Formula & Symmetry & System & Functional & Remark & Result \\
\hline
orthorhombic Y$_2$IrPtSi$_4$ (011) & Amm2 & Y termination above Si and Pt & r2SCAN meta-GGA & - & work function 3.37 eV \\
monoclinic TmMoO$_4$F & C2/m & magnesium substituting for thulium ($\mathrm{Mg_{Tm}}$), under the most favorable growth conditions for the defect & r2SCAN with HSE06 band edges & further charges may be stable & formation energy with Fermi level in mid gap 1.36 eV \\
monoclinic Ca$_3$Al$_2$As$_4$ (10$\bar{1}$) & C2/c & Al termination above CaAs & r2SCAN meta-GGA & - & calculated gap at face 1.44 eV \\
chalcopyrite magnesium germanium diarsenide & - & neutral missing arsenic atom ($\mathrm{v_{As}}$), at the As-rich extreme & r2SCAN meta-GGA & - & formation energy 2.36 eV \\
cubic InAl$_3$P$_4$ & P$\bar{4}$3m & hole trapped by its own lattice distortion & r2SCAN meta-GGA & no self-trapped carrier was found & trapping energy 0.00 eV \\
Ga3AlN4 & Pm & Ga vacancy, site 1a at 0.5 0 0.67, in the growth that favours it most & r2SCAN with HSE06 band edges & - & formation energy with Fermi level in mid gap 6.82 eV \\
orthorhombic HfTi$_2$O (110) & Cmmm & Ti termination above O & r2SCAN meta-GGA & - & work function 3.67 eV \\
monoclinic Y$_2$CoF$_8$ (001) & C2/m & a half layer of Co termination above F, from the bulk band edges & HSE06 hybrid DFT & - & ionization potential 8.05 eV \\
trigonal C$_2$H$_5$CuINS (11$\bar{2}$0) & P31c & Cu termination above Cu and I, from the bulk band edges & r2SCAN+rVV10 & - & electron affinity 3.74 eV \\
orthorhombic Co$_4$GaAl$_3$ (011) & Pmmm & CoGa termination above CoAl and, on the other side, CoAl termination above CoAl and CoAl & r2SCAN meta-GGA & - & mean surface energy 2.65 J/m²; mean tensile surface stress averaged over directions 2.6 N/m \\
rhombohedral La$_3$ZnN (0001) & R$\bar{3}$c & N termination above La$_3$Zn & r2SCAN+rVV10 & - & work function 3.16 eV \\
monoclinic Sr$_3$Si$_2$As$_4$ & C2/c & phosphorus substituting for arsenic ($\mathrm{P_{As}}$), at (0.25, 0.2, 0.28), Wyckoff 8f, defect E$_{form}$ minimized over allowed chemical potentials & r2SCAN+rVV10 with HSE06 band edges & - & formation energy with Fermi level at valence band top (charge 0) 0.01 eV \\